Computed values

With LDA, we obtain for the (100) surface of ZnSiO3 [C2/m] (11.8 Å film) an ionisation energy of 6.81 eV.
With HSE06, we obtain for a 2D sheet of 3R-MoSSe [#160] (number of layers: 2) (remark: doubtful) an ionisation energy of 6.18 eV.
With PBE+D3(BJ), we obtain for the (001) facet of theta-alumina (t_film = 10.9 Å) an ionisation energy of 6.78 eV.
Calculations on the (010) facet of HfTiO4 (hafnium titanate) [#7] (t_film = 10.0 Å) with PBE yield an ionisation energy of 7.22 eV.
Calculations on the (11-20) facet of SnSi3 [#160] (hydrogen-terminated film, 8.1 Å thick) with HSEsol yield an ionisation energy of 5.05 eV.
Calculations on the (010) facet of Al2AsP [#26] (t_film = 6.8 Å) with PBEsol yield an ionisation energy of 5.37 eV.
Calculations on a 2D sheet of BiSbS3 [#11] (number of layers: 3) with r2SCAN+D3(BJ)-ATM yield an ionisation energy of 5.98 eV.
Calculations on a 2D sheet of t-barium tetrafluorostannate (1-layer) with r2SCAN+D3(BJ) yield an ionisation energy of 5.92 eV.
With PBE, we obtain for the (11-20) facet of KSbO3 (potassium metaantimonate) [#148] (t_film = 8.2 Å) an ionisation energy of 6.19 eV.
With PBE+D3(BJ), we obtain for a sheet of In8Te2Se5S [Pm] (2 layers) (remark: doubtful) an ionisation energy of 5.48 eV.
With rVV10, we obtain for a 2D sheet of molybdomenite (lead selenite) (1-layer) an ionisation energy of 6.10 eV.
Calculations on a 2D sheet of CuI (copper(I) iodide) [#156] (number of layers: 3) with r²SCAN yield an ionisation energy of 4.94 eV. When CuI (F-43m) is measured, the ionisation energy is 6 eV (photoemission threshold).
Calculations on the (001) surface of perovskite BaZrS3 [Pnma] (10.5 Å film) with PBEsol (remark: doubtful: a label or description may not fit the structure that was computed) yield an ionisation energy of 5.77 eV.
With HSE06, we obtain for a sheet of ScBiSb2Te6 [Cm] (3 layers) (remark: doubtful) an ionisation energy of 5.81 eV.
Calculations on the (010) facet of Mg3Zn2O5 [#71] (t_film = 6.4 Å) with PBEsol yield an ionisation energy of 5.17 eV.
Calculations on the (11-20) facet of GaAlNP [#156] (t_film = 7.0 Å) with LDA yield an ionisation energy of 5.37 eV.
With PBE, we obtain for the (001) facet of AlTaO4 (aluminum tantalate) [#12] (t_film = 12.3 Å) an ionisation energy of 6.81 eV.
With PBE, we obtain for a sheet of Cd2HgCl6 an ionisation energy of 7.74 eV.
With PBEsol, we obtain for the (11-20) surface of AgInTe2 [R3m] (4.4 Å film) an ionisation energy of 4.71 eV.
With LDA, we obtain for the (100) surface of In2GaN3 [Cmc21] (15.6 Å film) an ionisation energy of 5.44 eV.
With LDA, we obtain for a 2D sheet of 2H-WSSe (number of layers: 3) (remark: doubtful) an ionisation energy of 5.90 eV.
Calculations on the (11-20) facet of Pb2SeTe [#166] (t_film = 4.4 Å) with PBEsol yield an ionisation energy of 4.76 eV.
With r²SCAN, we obtain for the (110) facet of beta-silicon carbide (hydrogen-terminated film, 7.7 Å thick) an ionisation energy of 5.30 eV.
Calculations on the (11-20) facet of InGaZnO4 (IGZO) [#160] (t_film = 4.9 Å) with LDA yield an ionisation energy of 6.05 eV.
With PBEsol, we obtain for the (100) facet of Ag5Cl3Br2 [#71] (t_film = 5.9 Å) an ionisation energy of 5.38 eV.
Calculations on the (010) facet of GeSiO4 [#14] (t_film = 6.6 Å) with revPBE+D3 yield an ionisation energy of 8.15 eV.
Calculations on the (100) facet of LaAlO3 (lanthanum aluminate) [#140] (t_film = 10.8 Å) with WC yield an ionisation energy of 6.12 eV.
With HSE06@PBE, we obtain for the (010) facet of SnSiO4 [#65] (t_film = 9.7 Å) an ionisation energy of 8.28 eV.
With HSEsol, we obtain for a (100) film of CaBGeP (about 8 Å thick (on the ordered crystal's own axes), with Zr for the outermost Ge) an ionisation energy of 3.49 eV.
Calculations on the (001) facet of NaO3Cl [#11] (t_film = 6.2 Å) with revTPSS yield an ionisation energy of 6.78 eV.
Calculations on the (001) surface of BaAg2TiSe4 [I222] (8.4 Å film) with LDA yield an ionisation energy of 5.61 eV.
With r²SCAN, we obtain for the (10-10) facet of SnGe [#186] (hydrogen-terminated film, 11.2 Å thick) an ionisation energy of 4.50 eV.